Simulation summary

Calculations on the reaction HCOOH → O2CH* + H* (by O-H scission, opening one of the surface's Si-O bonds) on amorphous SiO2 with 4.1 OH per nm² (1.45 nm² cell) with ωB97M-V//r2SCAN+rVV10 (remark: not checked against measurements; one patch of a glass that a learned potential made; the slab has a lower form) yield an E(adsorbed products) − E(separated reactants), with the surface annealed of -1.06 eV.

Calculations on the reaction O-ZnEt* + H2O → O-Zn(OH)* + C2H6 (co-reactant's ligand exchange; following O-H* + ZnEt2 → O-ZnEt* + C2H6; the grafted Zn is bonded to one O and one OH of the surface) on bixbyite In2O3(111) ALD starting surface with 3.4 bridging hydroxyls (OH) per nm² (A = 1.78 nm² per surface cell) with transition-state theory on r2SCAN+rVV10 (remark: this method missed its lab check on barriers) yield a log10(k/s⁻¹) from the adsorbed state at 400 °C of 4.6.

Calculations on the reaction O(surface) + 2 HBr(g) → 2 Br(surface) + H2O(g) on clean (101) surface of anatase TiO2 with 2.6 O nm⁻² exchanged for Br at a ratio of 2 Br per O (surface area of 1.16 nm² per cell) with HSE06//r2SCAN+rVV10 (remark: not checked against measurements) yield a mean reaction energy between zero coverage and this coverage of -0.70 eV and a mean reaction energy between 1.7 nm⁻² and this coverage of -0.67 eV.

With PBEsol + Boltzmann transport, we obtain for TiN/RuAl(110) interface with a thin melt-quenched TiN layer on CsCl-type RuAl (layer areal density 44 atoms/nm², average of 2 samples, 101 Å² in-plane cell) (remark: the same calculation in r2SCAN missed its lab check on pure metals; a learned potential made the layer; so thin a layer can crystallize, which makes the result depend on the cell) a fraction of drift momentum lost in surface scattering, 1 - p (0 if specular) of 0.607, a surface-scattering contribution to the resistivity–thickness product per surface, thick-film limit, averaged over current directions of 6.60 μΩ cm nm, a dρ/d(1/t) per surface in the thick-film limit, J ∥ [001] of 3.13 μΩ cm nm and a dρ/d(1/t) per surface in the thick-film limit, J ∥ [1-10] of 10.08 μΩ cm nm.

With r2SCAN, we obtain for an In atom (bonded to 6 O; 3.63 Å from the defect) at an O vacancy holding one H (charge -1; as H on metal; the missing O was bonded to 1 In and 2 Ga; nearest metals Ga at 2.0 Å, In at 2.1 Å, Ga at 2.2 Å, Ga at 2.6 Å and Ga at 3.4 Å) in amorphous 2:3:1 indium-gallium-zinc oxide (remark: such values missed their lab check, which had only other elements; a learned potential made the glass; it may ionize in a larger cell; metals trap two of the electrons, and in HSE06 such forms are almost never as stable as charge +1) a ¹¹⁵In quadrupolar coupling constant C_Q of -104 MHz and an EFG asymmetry parameter η of 0.54.

Calculations on the etch step *IrCl2 + *Cl → IrCl3(g) (the Ir is an adatom, and takes Cl from the terrace) on Ir(111) with 1.0 Cl per nm² on its terrace (1.02 nm² cell) with RPBE//r2SCAN+rVV10 (remark: not checked against measurements; a lower path may exist; a structure isn't fully relaxed; other bonds change too) yield an activation energy referenced to the starting configuration of the path of 0.29 eV and a reverse barrier from the adsorbed products of 0.08 eV.

With r2SCAN on r2SCAN+rVV10 geometries, we obtain for an S atom (in ClOS; bonded to O and Cl, and to O of the surface; accepting an H bond from O) of reacted SOCl2 (split into ClO2S (with O from the slab, on Hf) and Cl (on Hf)) on amorphous HfO2 with 6.7 OH per nm² (coverage 0.84 per nm²) (remark: one small patch, and a learned potential made the glass; other products may be lower; less sure, as electrons probably drifted into a level that the hole pulls down) a Bader charge of S with the core hole (hole charge included) of 1.81 e and a change in adsorbate Bader electron population from the ground state to the core-hole state (overestimates electron transfer) of 0.61.

With ωB97M-V/SMD//B3LYP-D4, we obtain for the aqueous cleavage of the Si-N bond of Si(NHSiH3)2F-NHSiH3 (a cluster model of silicon nitride) by acid hydrolysis with H3O⁺ (3 further explicit waters, etchant at 1 mol/L, associative path) (remark: this method missed its lab check) a relative electronic energy of intermediate 3 (adduct, separated reactants as zero) of -74.8 kJ mol⁻¹, a ΔEel(separated reactants → TS4, Si–N scission) of -47.5 kJ mol⁻¹ and an electronic energy of the post-reaction complex with respect to the separated reactants of -116.3 kJ mol⁻¹.

With transition-state theory on HSE06-D3(BJ)//r2SCAN+rVV10, we obtain for HfCl4 adsorbed on a full inhibitor layer of aniline (bound by aniline + OH* → C6H6N* + H2O; 4.3 per nm²) on amorphous InGaZnO4 with 6.9 OH per nm² (1.16 nm² cell, gas at 10 Pa) (remark: not checked against measurements; one patch of a glass that a learned potential made; the slab has a lower form; with estimated vibrations) a log10 of the equilibrium site occupancy (fraction of sites) by the intact molecule at 250 °C, neglecting reactions of -7.0.

With RPBE//rev-vdW-DF2, we obtain for N2* → 2 N* on N-precovered Rh(111) (6.0 N/nm²) (in-plane cell area 1.01 nm²) (remark: not checked against measurements; the layer rearranges into a lower form than its reference; the layer has a lower arrangement that the search missed) a reaction energy with each species adsorbed separately of 1.57 eV.

Calculations on the gas-phase reaction WCl5(NH2) → WCl5 + NH2 with a collision-limit estimate on CCSD(T)//PBE0-D3(BJ) (remark: not checked against measurements; spin-orbit coupling is treated only roughly) yield a maximum possible log10 k∞ at 200 °C, k∞ in s⁻¹ of -6.2, a maximum possible log10 k∞ at 300 °C, k∞ in s⁻¹ of -2.0 and a maximum possible log10 k∞ at 400 °C, k∞ in s⁻¹ of 1.0.

With PBE0-D3(BJ)/SMD//B3LYP-D4, we obtain for the Si–Ge oxidation reaction between HO2⁻ and the SiH2(GeH3)–GeH3 molecular cluster model of SiGe in aqueous solution (3 extra explicit H2O, [etchant] = 1 M, multistep oxidation pathway) (remark: this method missed its lab check) a free energy of the pre-reaction complex with respect to the isolated reactants at 25 °C of 22.5 kJ mol⁻¹, a ΔG_TS1 relative to the sum of the isolated reactants (Si–O bond making, T = 25 °C) of 33.6 kJ mol⁻¹, a ΔG of the adduct intermediate with respect to the separate reactants at 25 °C of 18.0 kJ mol⁻¹, a G_rel of TS2 (Ge–O formation, Si–Ge and O–O scission, 25 °C, zero at isolated reactants) of 47.5 kJ mol⁻¹ and a Gibbs free energy change from the separated reactants to the product complex at 25 °C of -398.2 kJ mol⁻¹.

With r2SCAN+rVV10, we obtain for V:HfO2, tetragonal P42/nmc, 12.5% cation-site substitution with 3.12% cation-site vacancies as charge compensation (zero pressure, one Hf27V4O64 SQS) (remark: not checked against measurements; the tetragonal cell is distorted, and is tetragonal only on average) a calculated Eg (counting any defect levels) of 2.3 eV.

Calculations on Cl substituting for Al at the Σ9 (221)[1-10] symmetric tilt grain boundary in CsCl-type NiAl (substituting for Al 2.2 Å from the boundary plane, one solute atom per 0.74 nm²) with r2SCAN (remark: not checked against measurements) yield a segregation energy relative to a substitutional site in bulk NiAl (negative = favorable segregation) of -0.95 eV.

Calculations on the dissociative (e,2e) ionization of gas-phase FeCl(CO) to CO⁺ and neutral FeCl with CCSD(T)//ωB97X-D3(BJ) (remark: not checked against measurements; a ground state's spin is unsure) yield a thermodynamic energy threshold E_thr at 0 K of 15.56 eV.

With detailed balance with unit sticking on RPBE//rev-vdW-DF2, we obtain for Si2H6 adsorbed on Si-terminated TiSi(210) (axes b < c < a) (remark: the same calculation in rev-vdW-DF2 missed its lab check on binding energies; an adsorbate has partly split) a desorption rate constant at 200 °C, log10(k/s⁻¹) of 9.4, a desorption rate constant at 300 °C, log10(k/s⁻¹) of 10.9 and a desorption rate constant at 400 °C, log10(k/s⁻¹) of 11.9.

With PBEsol, we obtain for YAu (Cmcm) (at the r2SCAN equilibrium geometry, lattice constants ordered a < c < b) a ρ₀λ product along a (constant mean free path approximation) of 14.2 ×10⁻¹⁶ Ω m², a product of bulk resistivity and electron mean free path for current along b, with constant mean free path of 17.2 ×10⁻¹⁶ Ω m², a ρ₀λ product along c (constant mean free path approximation) of 15.6 ×10⁻¹⁶ Ω m² and a ρλ (constant λ, from direction-averaged σ) of 15.6 ×10⁻¹⁶ Ω m².

With r2SCAN+rVV10, we obtain for the (111) surface of polar orthorhombic (Pca21) Hf0.5Zr0.5O2 (polar axis c, bare, lowest termination found, mean of both sides, with O²⁻ added on the polarization's positive face and O²⁻ taken off on its negative one) (remark: not checked against measurements) a surface energy of 1.60 J/m².

With a mean-field microkinetic model on optB88-vdW//rev-vdW-DF2 (worse than guessing on published processes), we obtain for thermal ALD of Ru on the Ru(0001) surface from cyclopentadienyl ethyl(dicarbonyl)ruthenium and N2O (doses: 10 Pa for 2 s then 100 Pa for 10 s, with 5 s purges) (remark: this model missed its lab check; the model has no sink for the precursor's carbon, so any that stays limits growth; self-limited growth) a net Ru gain per ALD cycle at a substrate temperature of 400 °C of 3.0 atoms/nm².

With ωB97X-D3(BJ), we obtain for gaseous Ni(CO)3(NMe3)⁺ (doublet, cation of: tricarbonyl(trimethylamine)nickel) a Hirshfeld charge q(Ni) of 0.12 e, a stockholder (Hirshfeld) charge on each carbon monoxide ligand of 0.16 e, a Hirshfeld charge on the trimethylamine ligand of 0.37 e, a Hirshfeld spin density on Ni of 0.90, a net spin population on each carbon monoxide ligand by Hirshfeld partitioning of 0.01 and a Hirshfeld spin population on the trimethylamine ligand of 0.05.

Calculations on a N interstitial defect in Al5Mo (R-3c) with PBEsol (remark: not checked against measurements) yield a formation energy relative to the most stable N site in the extreme Al-rich limit, where a native defect has zero formation energy of 0.00 eV, a formation energy relative to the most stable N site in the extreme Mo-rich limit, where a native defect has zero formation energy of 0.00 eV and a relative formation energy of N (most stable site = 0) at chemical potentials midway between the two limits of 0.00 eV.

Calculations on solid Lu(C5H5)3 (molecular crystal, space group P212121, 4 formula units per primitive cell, hypothetical packing copied from the Yb analogue) with rev-vdW-DF2 (remark: this method missed its lab check on differences between like compounds; melting and decomposition are ignored; this method overstates metal-organics' vapor pressures, on average over tenfold; this functional's sublimation energies depend on the pseudopotentials) yield a vapour pressure at 25 °C expressed as log₁₀(p/Pa) of -4.6, a vapour pressure at 125 °C expressed as log₁₀(p/Pa) of 0.5, a vapour pressure at 175 °C expressed as log₁₀(p/Pa) of 2.1, a vapour pressure at 225 °C expressed as log₁₀(p/Pa) of 3.4 and a sublimation temperature at 1 Torr vapor pressure of 448 K.

Calculations on Ge-substituted GaN (P63mc, Ga-site dopant fraction 2.78%, dopant concentration 1.2×10²¹ cm⁻³) (neutral dopants in a periodic supercell, undoped r2SCAN lattice parameters, without SOC) with HSE06 on r2SCAN geometries (remark: this method missed its lab check) yield a calculated Eg(doped) − Eg(undoped), taken between host-like band edges of -0.173 eV.

Calculations on the reaction Ru(PhEt)(Et-chd) → C16H21Ru* + H* (by C-H scission; Ru(PhEt)(Et-chd) = (1-ethyl-1,4-cyclohexadiene)(ethylbenzene)ruthenium) on bare molybdenum(110) (A = 1.12 nm² per cell) with RPBE//r2SCAN+rVV10 (remark: r2SCAN+rVV10 missed its lab check on barriers; crowded by its periodic images) yield a TS energy relative to separated reactants of -0.70 eV.